First-principles data

With DFT (LDA), we obtain for LiNbO3-type GeO3Zn (#161) (remark: doubtful: it includes the strain energy of another functional's geometry) an E_f of -1.96 eV per atom.
Calculations on Hf3Au2Al (Fd-3m) with DFT-r2SCAN yield an E_f of -0.45 eV per atom.
With r²SCAN+SOC, we obtain for orthorhombic Hf4NbMoN6 (hafnium niobium molybdenum nitride) (#38) (remark: doubtful: it includes the strain energy of another functional's geometry) an E_f of -1.52 eV per atom.
Calculations on triclinic Ba4BiO2P2SbZn4 (#1) with LAK (remark: doubtful: it includes the strain energy of another functional's geometry) yield an E_f of -1.23 eV per atom.
Calculations on tetragonal Mg2LaInSi (magnesium lanthanum indium silicide) (#107) with DFT-PBEsol yield an E_f of -0.40 eV per atom.
With SevenNet-l3i5 (machine-learned potential), we obtain for monoclinic AlCaFGeO4 (#15) an E_f of -2.72 eV per atom.
With DFT-HSE06, we obtain for trigonal CdSb2 (cadmium antimonide) (#164) (remark: doubtful: it includes the strain energy of another functional's geometry) an E_f of 0.08 eV per atom.
With DFT-r2SCAN, we obtain for tetragonal Co-Pt-Ni compound CoPtNi3 (#107) (remark: doubtful: it includes the strain energy of another functional's geometry) an E_f of 0.00 eV per atom.
Calculations on cubic Mo-Co compound Mo3Co (#223) with BLYP (remark: doubtful: it includes the strain energy of another functional's geometry) yield an E_f of 0.10 eV per atom.
Calculations on rhombohedral Ba3Ge2O2Sr3 (#166) with OFR2 yield an E_f of -1.43 eV per atom.
Calculations on tetragonal Lu-Sc-Ni-Ga compound LuScNiGa (#139) with DFT-PBEsol yield an E_f of -0.54 eV per atom.
With PET-MAD-S 1.6 (machine-learned potential), we obtain for spinel N4Sn3 (#227) an E_f of 0.06 eV per atom.
With DFT-PBEsol, we obtain for tetragonal Sc-Hf-Co compound ScHfCo2 (#123) an E_f of -0.40 eV per atom.
With rSCAN, we obtain for tetragonal ClFRb (#139) (remark: doubtful: it includes the strain energy of another functional's geometry) an E_f of -1.99 eV per atom.
Calculations on monoclinic Sb3Se2Te2 (#12) with DFT-r2SCAN yield an E_f of -0.12 eV per atom.
With DFT-PBEsol, we obtain for tetragonal Pt-Au-Zn compound Pt3AuZn2 (#123) an E_f of -0.37 eV per atom.